{"compound": "amorphous mixed oxide of indium, gallium and zinc in the atomic proportions 5:1:3", "system": "O atom (of a hydroxyl; neighbours Zn at 2.25 Å (which has 5 O), In at 2.33 Å (6 O), In at 2.48 Å (5 O); H at 0.969 Å; 0.97 Å from the defect) at interstitial H (charge +1; as a hydroxyl; nearest metals Zn at 2.6 Å, In at 2.8 Å, Zn at 2.8 Å, In at 2.9 Å and Ga at 3.0 Å)", "method": "LAK with a full core hole on r²SCAN geometries", "remark": "such values missed their lab check; a learned potential made the glass; includes a lasting rearrangement of the glass", "shift of the onset of the O K-edge absorption (relative to the same atom without the defect) [eV]": 1.97, "shift of the centroid of the O K-edge absorption (relative to the same atom without the defect) [eV]": 0.71}